Simulation summary

r2SCAN meta-GGA gives ordered In0.6Al0.4As0.4Sb0.6 [R3m] a theoretical E_LUMO − E_HOMO of 0.000 eV.
rev-vdW-DF2 predicts that Sn2ReWS6Se2 [Cm] has a theoretical band gap E_g of 0.00 eV.
r2SCAN+SOC gives a (100) slab of BaRhB [P4/nmm] (d_slab = 9.7 Å) (remark: doubtful) a density of states within about 0.2 eV of the Fermi energy of 0.653 states/eV per atom.
PET-MAD-S 1.6 (machine-learned potential) predicts that Sn on the Bi site (site 1 of 3) in La6SbBi5 [C2/m] (1/15 substitution) has a substitution energy of 1.30 eV.
HSE06 hybrid DFT gives a (010) slab of In3P2As [Cc] (d_slab = 12.6 Å) a theoretical band gap E_g of 1.61 eV.
HSE06 hybrid DFT predicts that a (11-20) slab of Ti3Pt2NiGe3 [P3m1] (d_slab = 8.2 Å) has an ionization potential of 4.34 eV.
r2SCAN meta-GGA gives Br on the O site (site 1 of 2) in SiO2 [P6_322] (1/24 substitution) a total spin magnetic moment of the cell of 1.003 μB and a largest local spin magnetic moment μ_spin of 0.187 μB.
r2SCAN+D3(BJ)-ATM gives a neutral native Ac interstitial in AcCuTeO6 [P312] (27-atom supercell, referenced to the pure elements) a defect formation energy of -4.86 eV.
MACE-MPA-0 (machine-learned potential) predicts that Sr2La2CoTe2O12 [R-3] has a bulk modulus of 101 GPa.
rVV10 predicts that vanadium on the Sb site (site 2 of 2) in GeSb2Te4 [R3m] (1/8 substitution) (remark: doubtful: the moment doesn't fit the electron count, so bands are partly filled on this k-mesh) has a total spin magnetic moment of the cell of 2.151 μB and a largest local spin magnetic moment μ_spin of 2.247 μB.
r2SCAN meta-GGA gives a (110) slab of Pt2Ni3Al5 [P4/mmm] (d_slab = 6.3 Å) a density of states within about 0.2 eV of the Fermi energy of 0.449 states/eV per atom.
r2SCAN+SOC predicts that a neutral Nb antisite on the W site in NbW [P4/nmm] (supercell of 32 atoms, under tungsten-rich conditions) (remark: doubtful: it includes the strain energy of another functional's geometry) has a defect formation energy of 0.14 eV.
r2SCAN meta-GGA gives ordered Ta2Mo0.5W0.5Co5 [Fmmm] a cell volume per atom of 12.5 A^3/atom.
r2SCAN meta-GGA gives the (101) surface of MgZr3Co2 [P4/mmm] (5.9 Å film) (remark: doubtful) a density of states within about 0.2 eV of the Fermi energy of 0.805 states/eV per atom.
HSE06 hybrid DFT gives Pb2HgF6 [Immm] a formation energy per atom of -2.10 eV per atom.
DFT-LDA gives a slab cut parallel to the (11-20) plane of V2AlC (around 7 Å in thickness, indices relative to the ordered structure's axes) a density of states within about 0.2 eV of the Fermi energy of 0.777 states/eV per atom.